Simulation summary

DFT-r2SCAN gives the Ni5 O16 P4(010) surface in P-1, #2 a work function φ of 7.68 eV.
RPBE predicts that the B2 Ni5(310) surface in C2/c, #15 (spin-unpolarized) has a work function φ of 4.88 eV.